First-principles data

| Crystal | Space group | Case | Method | Result |
|---|---|---|---|---|
| CsCuGeSe3 | No. 103 | temperature: 300 | Boltzmann equation in r2SCAN | average frequency-normalised phonon broadening at room temperature at the r2SCAN level 4.8 %; r2SCAN coherence fraction κC/(κP + κC) at room temperature 45 % |
| cadmium orthovanadate | No. 14 | temperature: 300 | Boltzmann equation in r2SCAN | average frequency-normalised phonon broadening at room temperature at the r2SCAN level 7.6 %; r2SCAN coherence fraction κC/(κP + κC) at room temperature 59 % |
| Au2In2Mo9Se11 | No. 15 | temperature: 300 | Boltzmann equation in r2SCAN | average frequency-normalised phonon broadening at room temperature at the r2SCAN level 7.0 %; r2SCAN coherence fraction κC/(κP + κC) at room temperature 64 % |
| RbTe2O6 | No. 12 | temperature: 300 | Boltzmann equation in r2SCAN | average frequency-normalised phonon broadening at room temperature at the r2SCAN level 3.0 %; relative coherence contribution to the lattice thermal conductivity at room temperature (BTE, r2SCAN) 43.14 % |
| RaIn4Se7 | P31 | temperature: 300 | Boltzmann equation in r2SCAN | average frequency-normalised phonon broadening at room temperature at the r2SCAN level 13.7 % |
| cadmium arsenate | No. 14 | temperature: 300 | Boltzmann equation in r2SCAN | average frequency-normalised phonon broadening at room temperature at the r2SCAN level 5.4 %; r2SCAN coherence fraction κC/(κP + κC) at room temperature 47 % |
| Ba3Hf4Ta4O21 | No. 158 | temperature: 300 | Boltzmann equation in r2SCAN | average frequency-normalised phonon broadening at room temperature at the r2SCAN level 4.1 %; relative coherence contribution to the lattice thermal conductivity at room temperature (BTE, r2SCAN) 60.67 % |
| indium β-alumina (InAl11O17) | - | temperature: 300 | Boltzmann equation in r2SCAN | average frequency-normalised phonon broadening at room temperature at the r2SCAN level 1.8 %; r2SCAN coherence fraction κC/(κP + κC) at room temperature 13 % |